According to derived from perturbation theory for the dielectric response (r²SCAN), beta-vanadia (P21/m) has a highest principal index of refraction of 2.72 and a largest principal component of the Born dynamical charge on vanadium of 7.29 e.
According to derived from perturbation theory for the dielectric response (r²SCAN), thallium bismuth ditelluride (Fd-3m) has a highest principal index of refraction of 5.03 and a ⟨Z*⟩(Bi) of 7.24 e.